PaTcIn [C2/m]; r2SCAN; Re(ε) at 633 nm: 5.4; ε″(633 nm): 25
Y4N2Te3 [P21/c]; r²SCAN+rVV10; CBM effective mass: 1.80 m0
Mn3Co2 [R-3m]; r2SCAN; reflection dip wavelength λ_dip: 500 nm; R at the reflectance dip: 52 %
Sc5Mg2Co2Pd [P4/mbm]; r2SCAN; maximum integrated spin magnetization within an atomic sphere: 0.78 μB; average spin splitting within 1 eV below the valence band maximum: 0.035 eV; mean spin splitting ⟨ΔEs⟩ of the empty bands (lowest 1 eV): 0.025 eV; maximum current spin polarization: 5 %; stabilization energy of the best altermagnetic state over the best competing magnetic state: 2.4 meV per magnetic atom